Compound  System  Method  Remark  Result
the reaction Ru(CH2CHCHCH2)(PhEt)* → Ru(cyclo[C(CHCH3)CHCHCHCHCH])(CH2CHCHCH2)* + H* on Ru(0001) precovered with 1.3 PhEt per nm²  1.59 nm² cell, PhEt: ethylbenzene  harmonic transition-state theory on rev-vdW-DF2  this method missed its lab check on clean surfaces' barriers; may be too fast, as any rise to the separated fragments isn't counted  200 °C forward rate constant, log10(k/s⁻¹) 9.8; 300 °C forward rate constant, log10(k/s⁻¹) 10.3; 400 °C forward rate constant, log10(k/s⁻¹) 10.7; log10 γ (reaction probability per gas-phase collision with the surface, no blocking by the layer, 300 °C) 0.0
bond scission of adsorbed CHCHCHC that gives CCHCHC* and H* on cobalt (0001)  -  harmonic transition-state theory on rev-vdW-DF2  this method missed its lab check on barriers  200 °C forward rate constant, log10(k/s⁻¹) 9.9; 300 °C forward rate constant, log10(k/s⁻¹) 10.5; 400 °C forward rate constant, log10(k/s⁻¹) 11.0; log10 of the reverse rate constant in s⁻¹ at 300 °C, per site at unit coverages 9.1
the reaction SiH2F2* → SiH2F* + F* on Si-terminated CoSi2(111)  -  harmonic transition-state theory on r2SCAN+rVV10//rev-vdW-DF2  the same calculation in rev-vdW-DF2 missed its lab check on barriers  200 °C forward rate constant, log10(k/s⁻¹) 2.7; 300 °C forward rate constant, log10(k/s⁻¹) 4.3; 400 °C forward rate constant, log10(k/s⁻¹) 5.4; log10 of the reverse rate constant in s⁻¹ at 300 °C, per site at unit coverages 0.3; log10 of the reaction probability per gas-surface collision at 300 °C -9.0
the reaction Ni(CH3N(CH3)CH2CHN(CH3)CH3)Cl2* → NiCl2* + CH3N(CH3)CH2CHN(CH3)CH3* on Si-terminated NiSi2(111)  -  harmonic transition-state theory on r2SCAN+rVV10//rev-vdW-DF2  the same calculation in rev-vdW-DF2 missed its lab check on barriers; the path may rise further; only an estimate, as no saddle converged  200 °C forward rate constant, log10(k/s⁻¹) 12.2; 300 °C forward rate constant, log10(k/s⁻¹) 12.2; 400 °C forward rate constant, log10(k/s⁻¹) 12.2; log10 of the reverse rate constant in s⁻¹ at 300 °C, per site at unit coverages 1.4